Formula  Symmetry  System  Theory  Result
Ba3IrO6  -  (010) film, approximately 12 Å thick, indexed in the ordered unit cell, with S on the outermost O sites  GGA-PBEsol  electronic density of states near the Fermi level (within about 0.2 eV) 0.386 states/eV per atom; spin polarisation of the electronic states near the Fermi level -84.42 %; max. atomic spin moment m_s 1.092 μB
Ta4VMoC4  P-1  W replacing Ta (W_Ta) (site 2 of 2), 1 of 12 replaced  GGA-PBEsol  substitutional energy 0.92 eV
ZrVS2Se2  P2/m  sheet, 1-layer  r²SCAN+D3(BJ)+SOC  electronic density of states near the Fermi level (within about 0.2 eV) 0.290 states/eV per atom; max. atomic spin moment m_s 1.331 μB; magnitude of the largest atomic orbital magnetic moment 0.019 μB
Mg5Zn3  P63/mcm  Sn replacing Zn (SnZn), 1 of 12 replaced  SevenNet-l3i5 (machine-learned potential)  substitutional energy -0.20 eV